First-principles data

formula & case & method & remark & migration barrier [eV] & migration volume (positive if pressure raises the barrier) [Å³] & slope of the migration barrier with tensile biaxial strain in the (001) plane [meV/%] & slope of the migration barrier with tensile strain under uniaxial stress along [100] [meV/%] \\
\hline
beta-Si$_{3}$N$_{4}$ & Au$_{\mathrm{i}}$ diffusion, path: the lowest for long-range travel along one line, charge +1 & DFT-PBEsol & not checked against measurements & 0.24 & 0.1 & -17 & -5 \\